First-principles data

crystal  symmetry  system  method  remark  magnetization M [μ_B/atom]
monoclinic CoNi₈Pt₂  C2/m  (010) biaxial strain, ε = +1%  DFT-PBEsol  -  0.7
tetragonal MnPd₈  I4/mmm  ferromagnetic  DFT-PBEsol  -  0.6
monoclinic S₅Se₃Ti₂V₂  Pm  -  rev-vdW-DF2  -  0.1
trigonal Cl₆CrRbV  P3̄1m  -  DFT (r2SCAN)  -  0.7
cubic Co₅Zr  F4̄3m  uniaxially strained by -3.6% along [111]  DFT-PBEsol  -  1.1
trigonal AgF₆LiV  P312  cell parameters taken from NaLiVF₆  OFR2  -  0.1
orthorhombic Al₆NbRu₂  Fmmm  -  rVV10  -  0.1
Mn2Fe5Pd  Imm2  -  optPBE-vdW  not the ground state  0.4
rhombohedral Al₃GaMn₃O₁₂Y  R3̄  magnetic ordering: UUD  DFT (r2SCAN)  -  0.2
tetragonal Co₂InNi  P4/mmm  -  PBEsol+SOC  -  0.8
FeIr6Al  P4/mmm  spins up-up-down  SOGGA  -  0.1
MnPtCoSn  F-43m  at 4 GPa  DFT (r2SCAN)  -  1.5